DFT results

Calculations on (111) cleavage of cubic BP (boron phosphide) in No. 216 (complementary B- and P-terminated surfaces, initial interplanar distance 1.96 Å at the cleavage plane) with PBEsol on rescaled r2SCAN geometries (remark: not checked against measurements) yield a critical stress σc for rigid cleavage, estimated at the r²SCAN peak-stress opening of 39.5 GPa.